## In3Al3P2As4 (Cm, No. 8)
DFT (PBEsol) results
atomic volume: 24.5 Å3/atom

## Zn2SSe (R-3m, No. 166)
DFT (PBEsol) results
crystal density: 5.900 g/cm3
mean nearest-neighbour (NN) spacing: 2.551 angstrom
a-axis lattice constant: 3.625 angstrom
c-axis lattice parameter: 17.94 angstrom
average distance from the Zn site to its 6 nearest neighbors: 2.573 angstrom